Calculated properties

DFT-r2SCAN predicts that perovskite CaCrO3 (bands: r2scan) has a frontier d-electron bandwidth W of 2.15 eV, a largest hopping integral in the frontier d bands of 0.266 eV and a frontier d-level spread of 0.14 eV.